Relaxed structures from a DFT study of the gas-phase oxidative addition IrH(CO)3 + CH4 → IrH2(CH3)(CO)3

They can include metastable forms and fragments. Learned potentials proposed many of the starting structures.

A free molecule (4 C, 5 H, 1 Ir and 3 O atoms, singlet), relaxed in ωB97X-D3(BJ):
13
pbc="F F F"
Ir 0.458 -0.182 -0.078
C -1.437 0.641 -0.668
H -2.066 0.9 0.199
H -1.297 1.554 -1.262
H -1.999 -0.074 -1.284
C -0.562 -1.497 0.986
O -1.211 -2.262 1.518
C 2.251 -0.936 0.061
O 3.301 -1.371 0.062
C 0.608 1.323 1.193
O 0.66 2.247 1.849
H 0.244 -1.14 -1.36
H 1.049 0.797 -1.217
